Computed values

We ran transition-state theory on r2SCAN+rVV10 on a single Ru adatom on Cu(100) with Ir in a quarter of its top layer (remark: not checked against measurements; the adatom is metastable, as it's lower once it enters or rearranges the surface; the added element's arrangement is assumed; the prefactor is assumed, and may be tenfold off) and found that its adatom-surface atom exchange rate per path at 25 °C is 1100 s⁻¹, its adatom-surface atom exchange rate per path at 100 °C is 91000 s⁻¹, its adatom-surface atom exchange rate per path at 250 °C is 1.4e+07 s⁻¹ and its adatom-surface atom exchange rate per path at 400 °C is 2.3e+08 s⁻¹.